Simulation summary

When Li2CuSn [Fm-3m] is calculated with r²SCAN, the density is 5.34 g/cm³, the cohesive energy is 2.74 eV/atom and the states at Fermi level is 0.279 per eV per atom.

When CdC4N2H14Br4 [P21/c] is calculated with r2SCAN+D4, the density is 2.91 g/cm³ and the energy above competing phases is 47 meV/atom.

We ran r²SCAN on YSc3O6 [Ibca] and found that its density is 4.20 g/cm³, its energy above competing phases is 29 meV/atom and its cohesive energy is 7.16 eV/atom.

When InB3O6 [Ibam] is calculated with r²SCAN, the density is 4.37 g/cm³, the energy above competing phases is 91 meV/atom and the cohesive energy is 6.13 eV/atom.

We ran revTPSS on Sc3ZrN3 [I-43m] and found that its density is 4.78 g/cm³ and its states at Fermi level is 0.36 per eV per atom.

We ran PBEsol on Nb6PtCu [Pm-3] and found that its density is 10.22 g/cm³, its energy above competing phases is 37 meV/atom and its states at Fermi level is 1.22 per eV per atom.

We ran r²SCAN on Ag2SnSe2S [Cmc21] and found that its density is 5.46 g/cm³, its energy above competing phases is 17 meV/atom and its cohesive energy is 3.13 eV/atom.

We ran r²SCAN on kappa-phase Hf9Mo4Si and found that its density is 12.00 g/cm³, its energy above competing phases is 9 meV/atom, its cohesive energy is 6.26 eV/atom and its states at Fermi level is 0.60 per eV per atom.

We ran r²SCAN on langasite-type barium tantalum gallium silicate and found that its density is 5.48 g/cm³, its energy above competing phases is -23 meV/atom and its cohesive energy is 6.03 eV/atom.

We ran r2SCAN+rVV10 on TlRe6Se8Cl3 [P-1] and found that its density is 8.24 g/cm³, its energy above competing phases is -10 meV/atom and its cohesive energy is 4.88 eV/atom.

We ran r2SCAN+U on O'3-NaNiO2 [C2/m] and found that its density is 4.80 g/cm³ and its energy above competing phases is -28 meV/atom. When NaNiO2 (C2/m) is measured, the density is 4.72 g/cm³ (monoclinic low-temperature form).

We ran r2SCAN+rVV10 on lutetium oxysulphide [P-3m1] and found that its density is 8.96 g/cm³, its energy above competing phases is -104 meV/atom and its cohesive energy is 7.06 eV/atom. When it is measured, the density is 9.02 g/cm³ (hexagonal).

We ran r2SCAN+rVV10 on BiInS3 [P21/m] and found that its density is 5.61 g/cm³, its energy above competing phases is 29 meV/atom and its cohesive energy is 3.48 eV/atom.

When CdSnAsP [I212121] is calculated with r²SCAN, the density is 5.21 g/cm³, the energy above competing phases is 4 meV/atom and the cohesive energy is 2.82 eV/atom.

We ran r²SCAN on Ca7CdZr12O32 [Cm] and found that its density is 4.48 g/cm³, its energy above competing phases is 67 meV/atom and its cohesive energy is 6.84 eV/atom.

When corundum-type gallia is calculated with r2SCAN+U, the density is 6.46 g/cm³. In experiments on it, the density is 6.44 g/cm³ (alpha).

We ran r²SCAN on LiZr2N3 [Immm] and found that its density is 5.47 g/cm³, its energy above competing phases is -75 meV/atom and its cohesive energy is 6.26 eV/atom.

When SrLaCuS3 [Pnma] is calculated with r²SCAN, the density is 4.79 g/cm³, the energy above competing phases is 14 meV/atom and the cohesive energy is 5.05 eV/atom.

We ran r2SCAN+rVV10 on Sm2Ga3Ge [Pmm2] and found that its density is 7.63 g/cm³, its energy above competing phases is -6 meV/atom and its states at Fermi level is 0.29 per eV per atom.

We ran r²SCAN on Pt4AlSi3 [Pm] and found that its density is 12.22 g/cm³, its cohesive energy is 5.85 eV/atom and its states at Fermi level is 0.196 per eV per atom.

We ran r2SCAN+rVV10 on Ag2ZnSnTeS3 [Cm] and found that its density is 5.30 g/cm³, its energy above competing phases is 80 meV/atom and its cohesive energy is 3.29 eV/atom.

When Hf3ZrO [R-3] is calculated with r²SCAN, the density is 11.55 g/cm³, the energy above competing phases is 16 meV/atom, the cohesive energy is 6.71 eV/atom and the states at Fermi level is 0.40 per eV per atom.

When Na2AuSb [Cmcm] is calculated with r2SCAN+rVV10, the density is 6.03 g/cm³, the energy above competing phases is -45 meV/atom and the cohesive energy is 2.73 eV/atom.

We ran r2SCAN+rVV10 on Hg7Cd24RuTe32 [P-42m] and found that its density is 6.26 g/cm³ and its cohesive energy is 2.32 eV/atom.